Computed values

DFT (r2SCAN) predicts that Sc<sub>2</sub>RuCuGa<sub>4</sub> [No. 38] has a calculated band gap of 0.00 eV.
DFT (r2SCAN) predicts that Ba<sub>2</sub>RhPtZn<sub>6</sub> [No. 225] has a calculated band gap of 0.00 eV.
r2SCAN+rVV10 predicts that FrSeH [I4/m] has a calculated band gap of 3.28 eV.
DFT (r2SCAN) predicts that CsNa<sub>3</sub>Hg<sub>4</sub>F<sub>12</sub> [No. 204] has a calculated band gap of 1.69 eV.